Calculated properties

Compound & Case & Theory & Remark & Reactive chemisorption energy, gas-phase reference (negative = exothermic) [eV] \\
\hline
HCl adsorbed on the bare (0001) facet of Co & coverage 1.19 per nm², reacted: split into Cl (on Co) and H (on Co), 1 Cl-H bond opened & rev-vdW-DF2 & the same calculation in r2SCAN+rVV10 missed its lab check; other products may be lower & -2.03 \\
Ru(EtCp)2 adsorbed on bare Ru(0001) & coverage 0.99 per nm², reacted: split into RuC14H16 (on Ru) and 2 × H (on Ru), 2 C-H bonds opened & rev-vdW-DF2 & the same calculation in r2SCAN+rVV10 missed its lab check; other products may be lower & -2.35 \\
SF₄ adsorbed on the clean RuAl(110) surface & coverage 1.00 per nm², reacted: split into SF (on Ru), F (on Al) and 2 × F (on Al and Ru), 3 S-F bonds opened & vdW-DF2 & the same calculation in r2SCAN+rVV10 missed its lab check; other products may be lower & -6.76 \\
NO adsorbed on H-terminated 4H-SiC(0001), with one H on each top Si atom & coverage 1.02 per nm², reacted: NOH (with H from the surface, on Si) & rev-vdW-DF2//r²SCAN+rVV10 & not checked against measurements; other products may be lower & -1.19 \\
WCl6 adsorbed on bare cubic TaN(100), distorted & coverage 0.65 per nm², reacted: split into WCl3 (on N and Ta) and 3 × Cl (on Ta), 3 W-Cl bonds opened & rev-vdW-DF2 & the same calculation in r2SCAN+rVV10 missed its lab check; the thin slab distorts; the surface is metastable, as it has a lower form; other products may be lower & -7.45 \\
ZrCp(NMe2)3 adsorbed on bare Ti(0001) & coverage 0.84 per nm², reacted: split into ZrC9H15N2 (on Ti), 4 × H (on Ti) and C2H4N (on Ti), 1 Zr-N and 4 C-H bonds opened & vdW-DF2 & the same calculation in r2SCAN+rVV10 missed its lab check; other products may be lower & -7.25 \\
BuPO3H2 adsorbed on TiN(111), with a full layer of O in the places of the next N & coverage 0.68 per nm², reacted: split into C4H10PO3 (on Ti) and H (on O), 1 O-H bond opened & vdW-DF2 & not checked against measurements; an idealized termination; other products may be lower & -2.50 \\
SF₆ adsorbed on Mo(110)-(2×1)-O with 0.5 ML O in threefold hollows & coverage 0.89 per nm², reacted: split into SF3 (on O) and 3 × F (on Mo), 3 S-F bonds opened & r²SCAN+rVV10 & not checked against measurements; other products may be lower & -4.49 \\